Computed values

| Formula | Symmetry | Theory | r²SCAN bandgap including SOC [eV] | expt. |
|---|---|---|---|---|
| tetragonal Na2ZnGe2Se6 | I4/mcm, #140 | r2SCAN+SOC | 1.62 | Na2ZnGe2Se6 (tetragonal): band gap 2.36 eV |
| moissanite-6H (silicon carbide) | - | r2SCAN+SOC | 2.38 | band gap 2.86 eV (6H, 298 K, indirect) |
| cubic Na4Al3Ge3O12Cl | P-43n, #218 | r2SCAN+SOC | 4.88 | - |
| rhombohedral Tl2ZnGeCl6 | R-3, #148 | r2SCAN+SOC | 2.29 | - |
| monoclinic CaAsO2Cl | P2_1/m, #11 | r2SCAN+SOC | 3.97 | - |
| orthorhombic Li5MnN4 | Pmmn, #59 | r2SCAN+SOC | 1.19 | - |
| monoclinic YAuTe2 | Cm, #8 | r2SCAN+SOC | 0.68 | - |
| trigonal Y3SBr7 | P3m1, #156 | r2SCAN+SOC | 3.54 | - |
| monoclinic Li2BaGeTe3S | Cm, #8 | r2SCAN+SOC | 0.79 | - |
| Rb3Co2H9 | P63/mmc | r2SCAN+SOC | 1.89 | - |
| orthorhombic KNiPaS3 | Cmcm, #63 | r2SCAN+SOC | 0.51 | - |
| triclinic Ba2LaGaS5 | P-1, #2 | r2SCAN+SOC | 2.62 | - |